Calculated properties

1. dissociation of adsorbed HCOOH into adsorbed HCOO and H on Mo(111): optB88-vdW//rev-vdW-DF2 (remark: the same calculation in rev-vdW-DF2 missed its lab check) intrinsic activation energy of the surface step, from the adsorbed reactant 0.60 eV, apparent activation energy relative to the gas-phase reactant -1.17 eV
2. solid phase of BiCl<sub>3</sub>, molecular crystal, space group Pnma: PBE0-D4//rev-vdW-DF2 (remark: the same calculation in rev-vdW-DF2 missed its lab check on differences between like compounds; the crystal's bond lengths may be wrong, to judge by measurements; the molecule's bonding changes as it leaves the crystal) static energy of sublimation ΔE<sub>sub</sub>, phonons and molecular vibrations excluded 128.8 kJ/mol, latent heat of sublimation at 298 K 124.0 kJ/mol, ΔE<sub>disp</sub> (D4 part of the static sublimation energy) 87.2 kJ/mol
3. initially pristine (10-10) surface of β-Si<sub>3</sub>N<sub>4</sub> in which 0.8 nitrogen atoms per nm² have each been exchanged for 3 Cl, reaction N(surface) + 3 HCl(g) → 3 Cl(surface) + NH3(g), 1.32 nm² slab cell: RPBE//r2SCAN+rVV10 (remark: not checked against measurements; a rebuilt layer, which a real surface needn't reach) mean reaction energy between zero coverage and this coverage -7.07 eV
4. ScAl<sub>3</sub> in Pm-3m, #221, vacancy-assisted Na migration, Al-site substitutional–vacancy pair, vacancy also on the Al site: optB86b-vdW on r2SCAN geometries (remark: the same calculation in r2SCAN missed its lab check) activation energy for diffusion with a frozen-in vacancy concentration 0.95 eV
5. surface reaction (CH3)2NNH2(ads) + O(ads) → CH3N(CH2)NH2(ads) + OH(ads) on Ru(0001): optB88-vdW//rev-vdW-DF2 (remark: not checked against measurements) Δ<sub>r</sub>E for separately adsorbed species 0.31 eV
6. isolated neutral O–Lu atom pair, different orbitals for different spins, lowest state found: scalar-relativistic CCSD(T) (remark: unlike r2SCAN's) number of spin-up minus spin-down electrons with the atoms 0.6 Å apart 1
7. reactant complex of the gas-phase abstraction Al(CH3CH(CH3)O)(CH3)2 + OH → Al(CH3CH(CH2)O)(CH3)2 + H2O, doublet state: ωB97X-D3(BJ) relative entropy at 298 K and 1 bar (vs. separated reactants) -142.6 J/(mol K), additional inter-reactant Al–O bond distance 1.72 Å, MBO of the extra Al–O bond between the two reactants 1.17, sum of Hirshfeld charges on the atoms of the first reactant 0.26 e, integrated spin density on the atoms of reactant 1 0.97
8. gas-phase reaction HCl + cyclo[NHSiH2NHSiH2] → NH2SiH2NHSiH2Cl, second reactant: a molecular model of a silazane ring of two Si; surface modeled: silicon nitride: PW6B95-D3(BJ)//ωB97X-D3(BJ) (remark: not checked against measurements; a structure keeps a stray imaginary mode) Δ<sub>r</sub>H(298 K) -127.2 kJ/mol